First-principles data

crystal  space group  method  remark  result
cubic Cr-Ga compound Cr$_3$Ga  Pm$\bar{3}$n, cubic  GGA-PBEsol  -  density 8.04 g/cm3; decomposition energy (negative if stable) -28 meV/atom; Fermi-level density of states 0.67 per eV per atom
monoclinic beryllium manganese fluoride BeMnF$_6$  Cc, monoclinic  r2SCAN+U  the magnetic order is undecided  max. atomic moment 2.39 μ_B; volume magnetization μ$_{0M}$ 0.39 T; lowest energy among non-FM spin configurations, referenced to FM 0.0 meV per magnetic atom
trigonal Nb$_6$Mn$_6$ZnGaSi$_4$(10$\bar{1}$0) slab  P3, trigonal  r²SCAN  -  surface energy per unit area 2.23 J m⁻²
α-calcium orthosilicate  P$\bar{3}$m1, trigonal  DD-r2SCANH  -  computed energy band gap 7.71 eV
orthorhombic germanium(II) selenide (GeSe)  Pmn2$_1$, orthorhombic  optB86b-vdW  -  E$_{exf}$ 31.2 meV Å⁻²
monoclinic AlZrBO$_5$  C2/c, monoclinic  r²SCAN  -  net spin moment 0.00 μB/atom
W6Mn23  P1  r²SCAN  -  G 78 GPa; Young's modulus (Y) 184 GPa
wurtzite BeO  P63mc  derived from diffusion Monte Carlo on cohesion (with LDA's fixed nodes) and from the RPA on formation and cohesion (on r2SCAN's orbitals)  -  cohesive-energy deficit in the random-phase approximation (RPA) 0.21 eV/atom
spinel CuIn$_5$S$_8$(110) slab  -  r2SCAN+rVV10  -  surface energy per unit area 0.62 J m⁻²
triclinic copper niobium oxide Cu$_3$NbO$_4$  P1, triclinic  r²SCAN  -  formation energy -1.39 eV/atom
tetragonal yttrium rhodium gallium antimonide YRhGaSb$_3$  P4mm, tetragonal  r2SCAN+rVV10  -  density 7.30 g/cm3; decomposition energy (negative if stable) 120 meV/atom; atomisation energy per atom 4.25 eV/atom; Fermi-level density of states 0.36 per eV per atom
orthorhombic yttrium beryllium vanadium oxide YBeVO$_4$  Cmcm, orthorhombic  a learned potential, on a structure that the potential relaxed and DFT didn't  -  MLIP-relaxed volume (no DFT relaxation) 10.19 Å^3/atom; MLFF formation energy E$_{form}$ of the MLFF-optimised structure without DFT re-optimisation -3.119 eV/atom; ΔE$_{MLIP}$ vs. competing phases (MLIP-relaxed, not DFT-relaxed) 161 meV/atom
monoclinic lithium tetraiodogallate (LiGaI$_4$)  P2$_1$/c, monoclinic  r2SCAN+rVV10  -  volume per atom 35.9 Å^3/atom
FeIr3Al2  P-3m1  r²SCAN  -  volume per atom 13.5 Å^3/atom
triclinic Sb$_3$Te$_7$  P1, triclinic  r2SCAN+rVV10  -  density 5.84 g/cm3; decomposition energy (negative if stable) 34 meV/atom; atomisation energy per atom 2.65 eV/atom
Au2ScRuO6  Imma  r²SCAN  -  density 8.52 g/cm3; decomposition energy (negative if stable) 55 meV/atom; atomisation energy per atom 4.76 eV/atom; Fermi-level density of states 0.27 per eV per atom